Simulation summary

With RPBE, we obtain for Mo diffusion along the (21-31) twin boundary in hcp Ru (remark: the same calculation in r2SCAN missed its lab check) an energy barrier for migration along [-12-1-3] of the pair formed by Mo on a Ru site and a Ru vacancy of 1.79 eV, a migration barrier of the pair of substitutional Mo and a vacancy on Ru sites (in the plane, perpendicular to [-12-1-3]) of 1.88 eV, a migration energy of the Mo interstitial or interstitialcy along [-12-1-3] of 1.24 eV and a migration barrier of the Mo interstitial or interstitialcy (in the plane, perpendicular to [-12-1-3]) of 1.68 eV.